Simulation summary

DFT-r2SCAN gives a Mn-for-Ni substitution in rhombohedral Ni-Al compound NiAl (R$\bar{3}$m, No. 166) (site fraction 1/16) a ΔE$_{sub}$ of 0.46 eV.
DFT-PBE predicts that Cl substituting for S (site 1 of 4) in Cd3Zn3S4Se2 (P3m1) (1 in 12) (remark: doubtful) has a ΔE$_{sub}$ of 0.71 eV.
DFT-PBEsol gives an O-for-N substitution (next to 3 Al and 1 In) in monoclinic In$_{2}$GaAl$_{3}$N$_{6}$ (indium gallium aluminum nitride) (Cm, No. 8) (site fraction 1/18) a ΔE$_{sub}$ of -1.40 eV.
LAK predicts that a Zn-for-Ge substitution in monoclinic ordered WGe$_{0.5}$Si$_{1.5}$ (P2/m, No. 10) (site fraction 1/4) (remark: doubtful: it includes the strain energy of another functional's geometry) has a ΔE$_{sub}$ of 0.17 eV.